With DFT (LDA), we obtain for the (11$\bar{2}$0) surface plane of trigonal KGeVCl$_{6}$ (P312) (6.5 Å thick film) (remark: doubtful: it includes the strain energy of another functional's geometry) a surface energy σ of 0.17 J/m2.